First-principles data

Formula, Case, Method, Remark, Result
"zinc-blende ZnS(110), with one H2S for each top Zn, a third of them split into SH and H", "reaction S-H* + MoO2Cl2 → S-MoO2Cl* + HCl (first ligand exchange), cell cross-section 1.22 nm² parallel to the surface", HSE06-D3(BJ)//r²SCAN+rVV10, r2SCAN+rVV10 missed its lab check on barriers; the reference surface relaxed to a lower form, "activation barrier (from the adsorbed state) 0.82 eV; transition-state energy (relative to the separated reactants) -0.18 eV; reverse barrier (from the adsorbed products) 0.61 eV; overall barrier (largest rise from any state to a later one, desorption included) 0.82 eV"
Si(100) (2×1) reconstructed surface with every dimer atom capped by one Cl, "reaction SiH4 → SiH3* + H* (opening one of the surface's Si-Si bonds), cell footprint 1.18 nm²", ωB97M-V//r²SCAN+rVV10, r2SCAN+rVV10 missed its lab check on barriers, activation barrier (from the adsorbed state) 2.49 eV; transition-state energy (relative to the separated reactants) 2.35 eV
"otherwise clean Si0.75Ge0.25(001)-2×1, strained to the lattice of Si (−1.0%)", "reaction H* + H* → H2(g) (recombinative desorption) at the two atoms of one dimer (Si-H and Ge-H), 2.36 nm² cell", HSE06-D3(BJ)//r²SCAN+rVV10, r2SCAN+rVV10 missed its lab check on barriers; a higher saddle may lie on the way; one random arrangement of the alloy; other bonds change too; the surface rearranged as it relaxed, activation barrier 2.01 eV; reverse barrier (from the adsorbed products) 0.56 eV
α-cristobalite SiO2(101) with single silanols (one OH per surface Si) at 4.9 per nm², "reaction O-MoCl2(OH)2* + H2O → O-MoCl(OH)3* + HCl (co-reactant's ligand exchange; following O-H* + MoCl5 → O-MoCl4* + HCl and then O-MoCl4* + H2O → O-MoCl3(OH)* + HCl and then O-MoCl3(OH)* + H2O → O-MoCl2(OH)2* + HCl; the grafted Mo is bonded to one O of the surface), cell cross-section 1.63 nm² parallel to the surface", r²SCAN+rVV10, this method missed its lab check on barriers; a lower path may exist; other bonds change too, "activation barrier (from the adsorbed state) 0.73 eV; transition-state energy (relative to the separated reactants) -0.13 eV; reverse barrier (from an intermediate) 0.46 eV; overall barrier (largest rise from any state to a later one, desorption included) 1.08 eV"
"TiN (100), bare", "reaction [C2H3O2]* + Ru(PhEt)(Et-chd) → [C2H3O2]Ru(PhEt)* + Et-chd (Ru(PhEt)(Et-chd) = (1-ethyl-1,4-cyclohexadiene)(ethylbenzene)ruthenium) at a full inhibitor layer of acetic acid (bound by AcOH → C2H3O2* + ½ H2; 5.6 per nm²), cell footprint 1.78 nm²", r²SCAN+rVV10, "not checked against measurements; from a constrained structure, not a true saddle; its electronic state is in doubt", activation barrier (from the adsorbed state) 5.23 eV
β-Si3N4(0001) with 6.0 F and 6.0 NH per nm², "ligand transfer F* + Sn(acac)2 → acac* + SnF(acac), which hands acac to a top Si atom (originally bonded to 3 N and 1 F), 1.50 nm² cell", r²SCAN+rVV10, this method missed its lab check on barriers; a lower path may exist, "activation barrier (from the adsorbed state) 2.06 eV; transition-state energy (relative to the separated reactants) 1.33 eV; reverse barrier (from the adsorbed products) 1.60 eV; overall barrier (largest rise from any state to a later one, desorption included) 2.06 eV"
"4H-SiC(0001), with one OH on each top Si atom", "reaction O-H* + SiMe3(NMe2) → O-SiMe3* + HNMe2 (SiMe3(NMe2) = (dimethylamino)trimethylsilane), 0.98 nm² cell", optB88-vdW//r²SCAN+rVV10, r2SCAN+rVV10 missed its lab check on barriers; a higher saddle may lie on the way; on the hexagonally stacked one of this polytype's two terraces, activation barrier (from the adsorbed state) 1.62 eV; transition-state energy (relative to the separated reactants) 0.85 eV
H-covered Si(001)-2×1, "reaction SiHCl(g) + H* → SiH2Cl* (insertion in a surface bond) at a surface Ge atom next to Ge, 2.36 nm² cell", rev-vdW-DF2//r²SCAN+rVV10, not checked against measurements; a lower path may exist, activation barrier (from the adsorbed state) 0.17 eV; transition-state energy (relative to the separated reactants) -0.71 eV; reverse barrier 1.69 eV
"fluorinated rutile SnO2(110), with 4.7 terminal F and 4.7 bridging F per nm²", "etch step *SnF + *O + HF(g) + HF(g) → *SnF-F + *O-H + HF(g) (HF splitting its H-F bond over SnF and O, with a second HF as the proton's relay), 1.29 nm² cell", HSE06-D3(BJ)//r²SCAN+rVV10, not checked against measurements; a higher saddle may lie on the way; sensitive to the slab's thickness; the saddle covers only a later part of the step, activation barrier (from the adsorbed state) 1.51 eV; transition-state energy (relative to the separated reactants) 0.74 eV
amorphous Al2O3 with 7.2×10¹⁴ OH/cm², "reaction C2F3O2* + H2 → CF3COOH + H* at a full inhibitor layer of CF3COOH (bound by CF3COOH + OH* → C2O2F3* + H2O; 3.6 per nm²), cell footprint 1.11 nm²", HSE06-D3(BJ)//r²SCAN+rVV10, r2SCAN+rVV10 missed its lab check on layers' densities and losses; one patch of a glass that a learned potential made; the slab has a lower form, activation barrier (from the adsorbed state) 1.97 eV; transition-state energy (relative to the separated reactants) 1.83 eV; reaction energy (from the separated reactants to the adsorbed products) 1.10 eV; reaction energy (from the separated reactants to the separated products) 1.92 eV; desorption energy of the gaseous product 0.82 eV
clean Si(001)-(2×1) surface with one P substituted just below the reaction site, "reaction SiH2Cl2(g) → SiHCl2* + H* (dissociative adsorption) at the two atoms of one dimer (bare Si and bare Si), cell cross-section 2.36 nm² parallel to the surface", rev-vdW-DF2//r²SCAN+rVV10, r2SCAN+rVV10 missed its lab check on barriers, activation barrier (from the adsorbed state) 0.28 eV; transition-state energy (relative to the separated reactants) -0.06 eV; reverse barrier 2.10 eV; overall barrier (largest rise from any state to a later one) 0.28 eV
otherwise H-covered diamond(001)-2×1, "reaction H(g) + CH3* → CH2* + H2(g) (abstraction by a radical) at a surface C atom, a neighbouring C bears H, 1.01 nm² cell", r²SCAN+rVV10, this method missed its lab check on barriers, "activation barrier (from the adsorbed state) 0.20 eV; transition-state energy (relative to the separated reactants) 0.11 eV; reverse barrier (from the adsorbed products) 0.51 eV; overall barrier (largest rise from any state to a later one, desorption included) 0.20 eV"
bare (110) facet of IrO2, "etch step HF(g) → F (on 1 Ir) + H (on 1 O) (HF splitting its H-F bond, starting over Ir and O), simulation cell with a 1.20 nm² cross-section parallel to the surface", r²SCAN+rVV10, not checked against measurements; no saddle was found, activation barrier (from the start of the path) 0.00 eV
amorphous HfO2 with 6.7×10¹⁴ OH/cm², "reaction ethanedithiol → C2H5S2* + H* (by S-H scission; ethanedithiol = 1,2-ethanedithiol), cell footprint 1.19 nm²", optB88-vdW//r²SCAN+rVV10, r2SCAN+rVV10 missed its lab check on barriers; one patch of a glass that a learned potential made, activation barrier (from the adsorbed state) 0.38 eV; transition-state energy (relative to the separated reactants) -0.90 eV
InF3 surface with (01-12) orientation, "ligand transfer F* + GeCl4 → Cl* + GeFCl3, which hands Cl to a top In atom (originally bonded to 6 F), simulation cell with a 1.17 nm² cross-section parallel to the surface", rev-vdW-DF2//r²SCAN+rVV10, r2SCAN+rVV10 missed its lab check on barriers, "activation barrier (from the adsorbed state) 0.21 eV; transition-state energy (relative to the separated reactants) -0.12 eV; reverse barrier (from the adsorbed products) 0.30 eV; overall barrier (largest rise from any state to a later one, desorption included) 0.21 eV"
"amorphous Si2N2O (1.7 NH2/nm², 3.4 OH/nm², 3.4 NH/nm²)", "reaction O-H* + PH3 → O-PH2* + H2, cell footprint 1.18 nm²", HSE06-D3(BJ)//r²SCAN+rVV10, r2SCAN+rVV10 missed its lab check on barriers; its edge-sharing tetrahedra may be unusually reactive; one patch of a glass that a learned potential made; the slab has a lower form, activation barrier (from the adsorbed state) 2.73 eV; transition-state energy (relative to the separated reactants) 2.32 eV